Calculated properties

wurtzite GaN (space group P63mc), vacancy of Ga next to a vacancy of N, charge -1, spin 1/2, about C1 symmetry, nucleus: Ga with 4 N at 1.92 to 1.96 Å, 1.92 Å from the atom with the most spin, the higher in isotropic coupling's size of 2 such | DD-PBE0 on HSE06 geometries (remark: the isotropic part lacks core polarization) | gallium-69 contact hyperfine constant: -96.3 MHz | ⁶⁹Ga anisotropic hyperfine parameter b (A∥ = a + 2b): 0.98 MHz
hexagonal Lu<sub>2</sub>Ni<sub>12</sub>P<sub>7</sub> (space group P-6, hexagonal), r2SCAN structure | HSE06 + Boltzmann transport with a constant mean free path (remark: the same calculation in r2SCAN missed its lab check; a component's sign depends on the scattering that is assumed; so anisotropic that a polycrystal's value can lie far from the mean) | ordinary R<sub>H</sub> (B ∥ a, B → 0, 295 K): 2.65 ×10⁻¹⁰ m³/C | low-field ordinary Hall coefficient R<sub>H</sub> at 295 K for B ∥ c: 5.25 ×10⁻¹⁰ m³/C | orientationally averaged weak-field ordinary Hall coefficient at 295 K: 3.52 ×10⁻¹⁰ m³/C
quartz (silica) (space group P3<sub>2</sub>21, trigonal), Pd-on-Si substitution, in its lowest form at each charge | DD-r2SCAN (remark: the supercell may bias an open shell's anisotropy; not checked against measurements) | biaxial strain coefficient of the formation energy ((001) plane, tensile strain positive) in charge state -1, Fermi energy at the valence-band maximum: -80 meV/% | strain derivative of the defect formation energy for uniaxial stress along [100] (tensile strain positive), charge state -1, E<sub>F</sub> at the VBM, minimum over defect orientations: -45 meV/% | max. dE_f/dε over orientations (uniaxial stress ∥ [100], tensile ε > 0, q = -1, E<sub>F</sub> = E<sub>VBM</sub>): -12 meV/%
Si(100)-(2×1), with one H on each dimer atom, after adsorbing 5.1 HCl per nm², 1.18 nm² cell | r2SCAN+rVV10 (remark: a rebuilt layer, which a real surface needn't reach) | pre-modification mean Bader charge, lifted surface Si bonded to 3 added Cl: 0.68 e | mean Bader charge of lifted surface Si bonded to 3 Cl from the added atoms, after modification: 1.87 e | ⟨d_Si–Si⟩ of intact back bonds prior to surface modification (lifted surface Si bearing 3 added Cl): 2.408 angstrom | mean Si–Si back-bond length after modification (intact bonds, lifted surface Si bound to 3 added Cl): 2.339 angstrom
4H-silicon carbide, Mg-on-Si substitution, 4H polytype, charge +1, spin 3/2, on the quasi-cubic site of Si, about C3v symmetry, nucleus: C with 4 Si at 1.88 to 1.90 Å, 2.91 Å from the atom with the most spin, mean of 6 alike | PBEsol on HSE06 geometries | A<sub>iso</sub>(¹³C): 2.46 MHz | anisotropic ¹³C HFC A<sub>aniso</sub> (A∥ = A<sub>iso</sub> + 2A_aniso): 2.14 MHz | net unpaired spin inside the atomic Voronoi polyhedron: 0.070 electrons
amorphous Si3N4 with 4.3 NH2 and 4.3 NH per nm², carrying the product of N-H* + WCl5 → N-WCl4* + HCl, H2 adsorbed, 1.16 nm² cell | optB88-vdW//r2SCAN+rVV10 (remark: not checked against measurements; one patch of a glass that a learned potential made; the slab has a lower form) | adsorption energy for molecular (undissociated) adsorption, negative if favourable: -0.05 eV
dissociation of adsorbed SiHF<sub>2</sub> into adsorbed SiF<sub>2</sub> and H on W(110) | RPBE//rev-vdW-DF2 | activation energy from the adsorbed reactant: 0.11 eV
a-In-Zn-O (In:Zn = 1:5) containing an F_i defect, at a site where it rests at charge -1 as a fluoride ion, with F bonded to Zn at 2.06 Å, Zn at 2.07 Å, Zn at 2.08 Å, Fermi level at the conduction band minimum, against ½F2 | r²SCAN (remark: a learned potential made the glass; not checked against measurements; one site in one model) | energy of formation for charge state -1: -3.29 eV
amorphous indium gallium zinc oxide with an atomic ratio of In:Ga:Zn = 2:2:1, O atom (bonded to 1 In and 2 Ga; 2.03 Å from the defect) at interstitial H (charge +1; as a hydroxyl; nearest metals Ga at 2.4 Å, Zn at 2.6 Å, In at 2.7 Å, Ga at 2.8 Å and In at 2.9 Å) | HSE06 on r2SCAN geometries (remark: such values missed their lab check; a learned potential made the glass) | ¹⁷O C_Q: -5.08 MHz
gas-phase dissociative electron attachment e⁻ + Hf(tBu)Cl3 → Hf(tBu)Cl2 + Cl⁻ | B2GP-PLYP-D3(BJ)//ωB97X-D3(BJ) (remark: not checked against measurements) | thermodynamic threshold energy at 0 K: 1.97 eV
amorphous indium gallium zinc oxide with an atomic ratio of In:Ga:Zn = 3:1:1, O atom (neighbours Ga at 1.80 Å (which has 4 O), In at 2.06 Å (4 O), Zn at 2.06 Å (5 O); 3.22 Å from the defect) at an O vacancy (charge 0; the missing O was bonded to 3 In and 1 Ga; nearest metals Ga at 1.6 Å, In at 1.8 Å, In at 2.4 Å, In at 2.7 Å and In at 3.4 Å) | r2SCAN with a full core hole (remark: such values missed their lab check; a learned potential made the glass) | oxygen K-edge absorption threshold shift ΔE relative to the same atom in the absence of the defect: -0.02 eV | change in oxygen K-edge X-ray absorption centroid energy from that of the same atom without the defect: 0.05 eV
elementary step Ni(CO)<sub>4</sub>* + * → Ni(CO)<sub>3</sub>* + CO* on Si-terminated NiSi<sub>2</sub>(111) | optB88-vdW//rev-vdW-DF2 (remark: the same calculation in rev-vdW-DF2 missed its lab check) | activation energy from the adsorbed reactant: 0.51 eV | TS energy vs. gas-phase reactant: 0.01 eV
splitting of surface-bound CH<sub>3</sub>C(O)<sub>2</sub>CHC(CH<sub>3</sub>)O into surface-bound acac and one O adatom on the (111) face of copper, acac: acetylacetonate | harmonic transition-state theory on rev-vdW-DF2 (remark: this method missed its lab check on barriers) | log10(k<sub>f</sub>/s⁻¹) at 200 °C: 10.8 | log10(k<sub>f</sub>/s⁻¹) at 300 °C: 11.3 | log10(k<sub>f</sub>/s⁻¹) at 400 °C: 11.6 | common logarithm of the rate constant of the back reaction in s⁻¹ per site, at 300 °C and unit coverages: 6.8
polar orthorhombic (Pca21) HfO<sub>2</sub> with La on 12.5% of the cation sites and F on 6.25% of the anion sites, stress-free, one quasi-random Hf28La4O60F4 cell, uniform polarization reversal with the polar and spacer layers swapping roles | HSE06 on r2SCAN+rVV10 geometries (remark: not checked against measurements; may be too low, as this method's own top may lie elsewhere; another path to the same state is lower) | energy barrier for polarization reversal: 55.8 meV per formula unit
gas-phase ion-pair formation e⁻ + ZnMe2(NMe3) → ZnMe(NMe3)⁺ + CH3⁻ + e⁻ | ωB97M-V//ωB97X-D3(BJ) (remark: not checked against measurements) | thermodynamic threshold energy at 0 K: 7.83 eV
antipolar orthorhombic (Pbca) HfO2 with In on 6.25% of the cation sites and Ta on 6.25% of the cation sites, stress-free, one quasi-random Hf28In2Ta2O64 cell | HSE06 on r2SCAN+rVV10 geometries (remark: not checked against measurements) | highest occupied energy level vs. that of the polar Pca2_1 polymorph, aligned on the anions: -0.11 eV | lowest unoccupied level relative to that of the polar Pca21 phase, aligned at the anions: -0.09 eV